Within DFT (r2SCAN), PtAlCrO6 in P42nm (at 300 K) (remark: metallic, and in good metals electrons carry most of the heat; the lattice part leaves out scattering by electrons, so may be too high) is found to have a lattice thermal conductivity κ_L of 31 W/m-K, a κ_L (isotopically pure) of 32 W/m-K, a phonon thermal conductivity for a grain size of 100 nm of 14 W/m-K, a phonon thermal diffusivity D_ph of 11 mm²/s, an isochoric heat capacity Cv of 2.96 MJ/(m³ K) and a specific-heat-weighted anharmonic phonon linewidth in percent of frequency of 0.69. Mg3ZnV8O16 in C2 (at 300 K) was studied in r2SCAN+U, where its lattice thermal conductivity κ_L equals 25 W/m-K, its κ_L (isotopically pure) equals 25 W/m-K, its phonon thermal conductivity for a grain size of 100 nm equals 9.6 W/m-K, its phonon thermal diffusivity D_ph equals 8.7 mm²/s, its isochoric heat capacity Cv equals 2.87 MJ/(m³ K) and its specific-heat-weighted anharmonic phonon linewidth in percent of frequency equals 0.81. Within r2SCAN+U, Sr2Co(SeO3)3 in P-1 (temp. 300 K) is found to have a lattice thermal conductivity κ_L of 1.3 W/m-K, a κ_L (isotopically pure) of 1.3 W/m-K, a phonon thermal conductivity for a grain size of 100 nm of 1.1 W/m-K, a phonon thermal diffusivity D_ph of 0.62 mm²/s, an isochoric heat capacity Cv of 2.15 MJ/(m³ K) and a specific-heat-weighted anharmonic phonon linewidth in percent of frequency of 4.0. CsGdMnSe3 in Cmcm (temp. 600 K) was studied in r2SCAN+rVV10, where its lattice thermal conductivity κ_L equals 0.72 W/m-K, its κ_L (isotopically pure) equals 0.73 W/m-K, its phonon thermal conductivity for a grain size of 100 nm equals 0.63 W/m-K, its phonon thermal diffusivity D_ph equals 0.54 mm²/s, its isochoric heat capacity Cv equals 1.34 MJ/(m³ K) and its specific-heat-weighted anharmonic phonon linewidth in percent of frequency equals 4.3. Within DFT (r2SCAN), rutile ZnF2 in P4_2/mnm (temp. 300 K) is found to have an a-axis phonon thermal conductivity κ_ph of 7.0 W/m-K, a lattice thermal conductivity along the b axis of 7.0 W/m-K and a lattice thermal conductivity along the c axis of 9.2 W/m-K. Within DFT (r2SCAN), InAl2N3 in Cc (temp. 600 K) is found to have an a-axis phonon thermal conductivity κ_ph of 24 W/m-K, a lattice thermal conductivity along the b axis of 21 W/m-K and a lattice thermal conductivity along the c axis of 26 W/m-K. Within DFT (r2SCAN), BaNd2ZnO5 in I4/mcm (at 600 K) is found to have an a-axis phonon thermal conductivity κ_ph of 1.8 W/m-K, a lattice thermal conductivity along the b axis of 1.8 W/m-K and a lattice thermal conductivity along the c axis of 1.9 W/m-K. AuF2 in Immm (temp. 300 K) was studied in r2SCAN+rVV10, where its lattice thermal conductivity κ_L equals 8.0 W/m-K, its κ_L (isotopically pure) equals 8.0 W/m-K, its phonon thermal conductivity for a grain size of 100 nm equals 6.2 W/m-K, its phonon thermal diffusivity D_ph equals 3.3 mm²/s, its isochoric heat capacity Cv equals 2.41 MJ/(m³ K) and its specific-heat-weighted anharmonic phonon linewidth in percent of frequency equals 4.4.